| crystal | space group | case | theory | remark | result |
|---|---|---|---|---|---|
| (0001) generalized stacking fault at a displacement of ½ × 1/3[1-100] in random hcp Ru0.917W0.083 | - | no solute redistribution | r2SCAN | rough | dilatation normal to the fault 0.10 Å |
| non-crystalline Si4O5N2 | - | one CO molecule, at one cell's bottleneck, in a ring of 6 Si, 3 N and 3 O atoms, centred 2.05 Å from the nearest atom of the undisturbed glass, closest contact O to O 2.47 Å, at the transition state | r2SCAN+rVV10 | a learned potential made the glass; for the intact gas, which may also react with the glass | q_Bader(molecule) -0.07 e; internuclear distance of the molecule's bond 1.139 Å; Δr_max of the host atoms 0.56 Å; strain energy of the glass network 0.49 eV |
| Ir(cyclo[C(CHCH3)CHCHCHCH])* → Ir* + cyclo[C(CHCH3)CHCHCHCH]* on Al/Ir-terminated IrAl(110) | - | - | RPBE//rev-vdW-DF2 | this method puts whole depositions too far uphill | ΔrE for separately adsorbed species 0.82 eV |
| a-Al2O3 with a surface OH coverage of 7.2 per nm² | - | reaction Mo(MeCp)(CO)2(NO) → Mo(MeCp)(CO)(NO)* + CO (Mo(MeCp)(CO)2(NO) = dicarbonyl(methylcyclopentadienyl)(nitrosyl)molybdenum) at a full inhibitor layer of (dimethylamino)trimethylsilane (bound by SiMe3(NMe2) + H* → SiC3H9* + C2H7N; 2.7 per nm²), less one molecule per cell,, surface cell area 1.11 nm² | rev-vdW-DF2//r2SCAN+rVV10 | not checked against measurements; one patch of a glass that a learned potential made; the slab has a lower form | reaction energy from the separated reactants to the adsorbed products -0.30 eV; net reaction energy with reactants and products at infinite separation 0.04 eV |
| isolated neutral Ga–Cd diatomic system | - | pair energy minus the sum of the isolated-atom energies, lowest state found | scalar-relativistic ωB97M-V | not checked against measurements | interaction energy at a separation of 0.7 Å 690.5 eV; interaction energy at a separation of 0.8 Å 426.4 eV; interaction energy at a separation of 0.9 Å 270.6 eV; interaction energy at a separation of 1 Å 172.1 eV; interaction energy at a separation of 1.1 Å 107.9 eV; interaction energy at a separation of 1.2 Å 68.44 eV |
| one Ru atom replacing one Si atom 3.1 Å under the Si-terminated (111) face of TiSi2 in the C54 structure | - | c > b > a cell setting | rev-vdW-DF2 | this method missed its lab check on pure metals; the clean surface is partly reconstructed | E_sub (Ru replacing Si, solid Ru and Si as references) 0.71 eV; E_seg (vs. equivalent site 4.4 Å deep, negative when this site is preferred) -0.39 eV |
| gallium zinc oxide (amorphous, 1 Ga per 1 Zn) | - | Ga atom (bonded to 4 O at 1.81 to 1.89 Å), quenched, defect-free, sample ID 2 | LAK on r2SCAN geometries | such values missed their lab check; a learned potential made the glass | ⁷¹Ga quadrupolar coupling constant C_Q 18.2 MHz |
| amorphous Si3N4 with 4.3 NH2 and 4.3 NH per 100 Å² of surface | - | 1,2,4-triazole adsorbed, A = 1.16 nm², P = 10 Pa | transition-state theory on rev-vdW-DF2//r2SCAN+rVV10 | not checked against measurements; one patch of a glass that a learned potential made; the slab has a lower form | log10 θeq of the intact molecule at 250 °C, neglecting reactions -3.9 |
| CaPtSb | Pnma | at the r2SCAN equilibrium geometry, lattice constants ordered b < a < c | r2SCAN + Boltzmann transport with a constant mean free path | this method missed its lab check; so anisotropic that a polycrystal's value can lie far from the mean | apparent Hall density at T = 295 K based on the magnitude of the average RH 2.80 ×10²² cm⁻³; Hall mobility at 295 K normalized to a 1 nm mean free path 1.17 cm² V⁻¹ s⁻¹ |
| WZ Al0.75Sc0.25N(0001) between B-terminated TiB2(0001) plates with no voltage across them | - | 8 cation planes thick, ordered alloy with zigzag chains of the rarer cation, AlB2-type TiB2 strained to fit the film, abrupt single-domain model, at the interface that the polarization points toward | r2SCAN+rVV10 | not checked against measurements; the electrode is strained by up to 6.8% | areal density of Al(film)–B(electrode) contacts 8.4 per nm²; minimum distance between Al in the film and B in the electrode 2.27 Å; avg. contact length, film Al to electrode B 2.28 Å; areal density of Sc(film)–B(electrode) contacts 11.1 per nm²; minimum distance between Sc in the film and B in the electrode 2.40 Å; avg. contact length, film Sc to electrode B 2.82 Å |
| ruthenium monosilicide (RuSi) | Pm-3m | S bound to the Si vacancy, S coordinated by 8 Ru and 5 Si, vacancy formation energy included, S referenced to S2 gas and removed Si to elemental Si | r2SCAN | not checked against measurements | solution energy without ZPE correction 2.03 eV; ZPE-corrected solution energy 2.05 eV |
| gaseous GeH2Et | - | name: ethyldihydridogermanium | ωB97M-V//ωB97X-D3(BJ) | - | Ge 4p contribution to the orbital from which the electron is removed in vertical ionisation 74 %; Ge 4s contribution to the orbital from which the electron is removed in vertical ionisation 9 %; H 1s contribution to the orbital from which the electron is removed in vertical ionisation 7 %; C 2p contribution to the orbital from which the electron is removed in vertical ionisation 7 %; root-mean-square (RMS) radius of the orbital from which the electron is removed in vertical ionization 1.7 Å |
| quartz (silica) | P3221 | Ir_Si defect, charge -3, spin 1, about C1 symmetry, nucleus: O with 2 Si at 1.58 to 1.68 Å, 3.23 Å from the atom with the most spin | PBEsol on HSE06 geometries | the ground state is unsure | Fermi contact hyperfine coupling a_iso of ¹⁷O -8.76 MHz; b(¹⁷O) in A∥ = a + 2b -1.23 MHz; ¹⁷O quadrupolar coupling constant CQ -4.99 MHz; site spin magnetisation (Voronoi-cell integration) 0.023 electrons |
| TiCl4 on unpassivated TiC(100) | - | intact molecule, surface coverage 0.82 nm^-2 | rev-vdW-DF2 | the same calculation in r2SCAN+rVV10 missed its lab check | energy of adsorption, negative when adsorption is favorable -2.81 eV |
| EtI adsorbed on bare TiN(100) | - | coverage 0.86 per nm², intact | r2SCAN+rVV10 | - | distortion energy of the surface on adsorption 0.04 eV; energy cost of distorting the adsorbate from its free geometry to its adsorbed geometry 0.01 eV; ΔE_int of the deformed adsorbate and slab -0.76 eV; change in nonlocal dispersion energy on adsorption -0.37 eV |
| c-silicon | - | V_Si-C_Si pair, total spin moment of 1 μB in the +1 charge state and 0 μB in the 0 charge state | HSE06 + one-dimensional multiphonon theory | the spin is unsure; may be a broken-symmetry spin state; the carrier changes its orbital on the way; such values missed their lab check badly, and real capture can be far faster | direct multiphonon-emission cross section for valence-band hole capture at 300 K, q = 0 3e-14 cm²; direct multiphonon-emission cross section for valence-band hole capture at 150 K, q = 0 2.9e-14 cm²; direct multiphonon-emission cross section for valence-band hole capture at 450 K, q = 0 2.8e-14 cm²; hole capture coefficient Cp at 300 K by direct multiphonon capture, initial charge state 0 4.6e-07 cm³/s; apparent activation energy Eσ for hole capture at charge 0, from the cross-section near 300 K 0.00 eV |
| amorphous multicomponent oxide with In, Ga and Zn cations in a mole ratio of 10:1:1 | - | O atom (bonded to 3 In; 3.14 Å from the defect) at an O vacancy (charge +2; the missing O was bonded to 3 In; nearest metals In at 1.7 Å, In at 2.3 Å, In at 2.4 Å, In at 3.1 Å and In at 3.3 Å) | LAK on r2SCAN geometries | such values missed their lab check; a learned potential made the glass; includes a lasting rearrangement of the glass | C_Q (e²qQ/h) of ¹⁷O 3.61 MHz |
| RuCp2 adsorbed on amorphous Si2N2O with 1.7 NH2, 3.4 OH and 3.4 NH per nm² | - | intact molecule, surface coverage 0.85 nm^-2 | RPBE-D3//r2SCAN+rVV10 | not checked against measurements; one small patch, and a learned potential made the glass; the surface is metastable, as it has a lower form | energy of adsorption, negative when adsorption is favorable -0.77 eV |
| amorphous In2O3 (a-In2O3) | - | O atom (bonded to 3 In; 2.29 Å from the defect) at interstitial H (charge +1; as a hydroxyl; nearest metals In at 2.5 Å, In at 2.6 Å, In at 2.7 Å, In at 2.8 Å and In at 3.0 Å) | HSE06 on r2SCAN geometries | such values missed their lab check; a learned potential made the glass | C_Q (e²qQ/h) of ¹⁷O 5.43 MHz |
| O vacancy in an O-enriched stack of amorphous Al2O3 between W(110) electrodes, 6.2 extra O per nm² | - | within the amorphous Al2O3 layer, d = 9.5 Å from the electrode's outermost plane, interface 2, 3 Al neighbours, 8.8×10¹³ cm^-2 | LAK | one site in one model; not checked against measurements | defect formation energy at the electrode Fermi level, referenced to O2 molecules 5.99 eV; scavenging energy for moving this site's O to an interstitial site inside the electrode (negative = favourable) 6.77 eV; energy to move O from this site to the nearer interface (negative if favorable) 2.01 eV |
| Ir(111)-(2×2) with 0.25 ML of O in fcc sites | - | C atom (in C5H4N; bonded to H, N and C) of reacted pyridine (split into C5H4N (on Ir and O) and H (on Ir)), θ = 0.98 nm⁻² | PBEsol ΔSCF on r2SCAN+rVV10 geometries | not checked against measurements; other products may be lower | core-level C 1s binding-energy shift (relative to C bonded to H, N and C in gaseous pyridine, after adding the adsorbate-free surface's work function) -0.99 eV |
| gaseous AlC4H12N in the saturated vapor over solid Al2(NEt2)2H4 | - | molecular solid, space group: P21/c, formula units per primitive cell: 2 | r2SCAN+rVV10//rev-vdW-DF2 | the same calculation in rev-vdW-DF2 missed its lab check on differences between like compounds; melting and decomposition are ignored; a very soft mode may overstate the entropy and pressure | mole fraction at T(P_vap = 1 Torr) 6.3e-12 |
| 3C-SiC (F-43m) with As on 0.926% of the Si sites (4.5×10²⁰ cm⁻³) | - | periodic array of neutral dopants, at the undoped r2SCAN lattice, no spin-orbit coupling | r2SCAN | the same calculation in HSE06 missed its lab check | calculated change in Eg on adding as many electrons to the undoped host in jellium -0.004 eV; electron optical mass in the jellium-doped pure host at equal carrier density 0.326 m₀; unscreened plasma frequency of the undoped host with the same number of electrons in a jellium background 1.38 eV |
| bare Pt(111) surface | - | MoO2Cl2 adsorbed on a full inhibitor layer of bis(dimethylamino)dimethylsilane (bound by SiMe2(NMe2)2 → SiC6H17N2* + ½ H2; 1.2 per nm²), surface cell area 1.67 nm² | r2SCAN+rVV10 | not checked against measurements | non-dissociative adsorption energy (negative if bound) -1.69 eV |
| ordinary Al–O bond in the vicinity of the interface of amorphous Al2O3 on amorphous InGaZnO4 | - | 0.1 Å into the amorphous InGaZnO4 from interface 1, total charge 0, reaction: Al-O + H2 → Al-H + H-O | r2SCAN+rVV10 | one path at one site in one model; the bonds that change differ from those named; a doubtful saddle; no saddle lies above both ends; not checked against measurements | forward reaction barrier 1.67 eV; activation energy for the reverse reaction, Ea,r 0.00 eV |
| gaseous Ta(NtBu)(NEt2)3 | - | name: (tert-butylimido)tris(diethylamido)tantalum (TBTDET) | ωB97X-D3(BJ) | - | zero-point energy 14.877 eV |
| [Ni(NH3)2(H2O)4]2+ in water | - | triplet state, octahedral geometry | B3LYP-D4/C-PCM with no outer waters | - | Ni–NH3 bond length 2.077 Å; shortest Ni–O(water) distance 2.126 Å; longest Ni–O(H2O) bond 2.140 Å |
| In-doped rocksalt Al0.83Sc0.17N with 12.5% of the cation sites substituted | - | 0 GPa, Al34Sc8In6N48 quasirandom supercell, single configuration | LDA | the same calculation in r2SCAN+rVV10 missed its lab check | energy difference from the wurtzite phase, E − E_wurtzite 209.5 meV per formula unit |
| the product complex of the gas-phase reaction Si(CH3)3(N(CH3)2) + B(OH)(OSiH3)2 → Si(CH3)3(OB(OSiH3)2) + HN(CH3)2 | - | singlet; second reactant: a molecular model of boron's hydroxyl; surface modeled: silica | r2SCAN-D4//ωB97X-D3(BJ) | not checked against measurements | 298 K enthalpy referenced to the isolated reactants -119.9 kJ mol⁻¹ |
| reaction TeCl(NH2)(g) + e⁻ → TeCl(g) + NH2⁻(g) | - | - | ωB97M-V//ωB97X-D3(BJ) | not checked against measurements | thermochemical onset at 0 K 1.66 eV |
| amorphous multicomponent oxide with In, Ga and Zn cations in a mole ratio of 2:1:1 | - | Zn atom (bonded to 5 O; 3.45 Å from the defect) at interstitial H (charge -1; as H on metal; nearest metals Zn at 1.6 Å, Ga at 1.8 Å, In at 3.0 Å, In at 3.2 Å and Zn at 3.3 Å) | LAK on r2SCAN geometries | such values missed their lab check; a learned potential made the glass; usually not the lowest form at this charge | C_Q(⁶⁷Zn) -24.0 MHz |
| SiO2 on the polar faces of GaN | - | Ga atom (bonded to 1 H at 1.54 Å and 3 O at 1.81 to 1.87 Å; bonded to the added H; 2.8 Å into the amorphous SiO2 from the interface at the N face (000-1) of GaN) at interstitial H (charge -1; 4.0 Å into the amorphous SiO2 from the interface at the N face (000-1) of GaN) in a stack | PBEsol ΔSCF on HSE06 geometries | atoms' shifts narrowly missed their lab check; one small model of the interface; atoms move off their sites | Ga 2p binding energy shift with respect to the same atom without the defect -0.94 eV; Ga 2p chemical shift due to initial-state effects, relative to the same atom in the defect-free system -1.09 eV; final-state term of ΔEB(Ga 2p) relative to the same atom in the defect-free model 0.15 eV |